DFT results

According to r2SCAN, the Cr5Ge3 (1 1 0) surface [I4/mcm] (terminated by a half-occupied layer of Ge over Cr2Ge) has a specific surface energy of 1.20 J/m^2.
According to r2SCAN, the (110) surface of columbite-type MgV2O6 [Pbcn] (ending in O over O and V) has a specific surface energy of 0.83 J/m^2.
According to r2SCAN, the NiPd3 (1 0 0) surface [P4/mmm] (terminated by a half-occupied layer of NiPd over 2 Pd) has a specific surface energy of 1.85 J/m^2.
At the r2SCAN level, the CaPd2Si2 (1 0 1) surface [I4/mmm] (terminated by a half-occupied layer of Ca over Pd) shows a specific surface energy of 1.24 J/m^2.
At the r2SCAN level, the full-Heusler Ru2TiSi (1 0 0) surface (terminated by a half-occupied layer of Ru over TiSi) shows a specific surface energy of 3.09 J/m^2.
According to r2SCAN+rVV10, the orthorhombic SiS2 (1 1 0) surface [Ibam] (terminated by S over S and 2 Si) has a specific surface energy of 0.11 J/m^2.
According to r2SCAN, the SrCa2Zn4 (0 0 1) surface [Immm] (terminated by Ca over Zn) has a specific surface energy of 0.52 J/m^2.
At the r2SCAN+rVV10 level, the Ba4In2Te2S5 (1 0 1) surface [P4/mbm] (terminated by a half-occupied layer of S over S and BaInS) shows a specific surface energy of 0.70 J/m^2.
According to r2SCAN, the (01-18) surface of HfZr3N4 [R-3m] (ending in HfZr3N4 over HfZr3N4) has a specific surface energy of 1.59 J/m^2.
At the r2SCAN level, the (10-10) surface of Cs2S2O6 [P63mc] (ending in Cs (out of CsS2) over O, 2 O, 2 S (out of CsS2) and 2 O) shows a specific surface energy of 0.18 J/m^2.
According to r2SCAN+rVV10, the AuCrTe4 (1 0 0) surface [P2/m] (terminated by Te over Te and AuCr) has a specific surface energy of 0.43 J/m^2.
At the r2SCAN level, the CdZn2S3 (0 1 0) surface [Cc] (terminated by CdZnS over S) shows a specific surface energy of 0.51 J/m^2.
At the r2SCAN level, the monoclinic CaFeO3 (1 0 -1) surface (terminated by 2 O over O) shows a specific surface energy of 1.04 J/m^2.
At the r2SCAN level, the Ti3SiO (1 3 0) surface [Cmcm] (terminated by Si over Ti) shows a specific surface energy of 1.58 J/m^2.
According to r2SCAN+rVV10, the (100) surface of MgInBr3 [Pnma] (ending in In over Br, Br, Mg, In, Br, Br and Mg) has a specific surface energy of 0.28 J/m^2.
At the r2SCAN level, a (1 0 0) slab of VO(AsO4) [Pnma] (terminated by O over O2As) shows a specific surface energy of 0.56 J/m^2.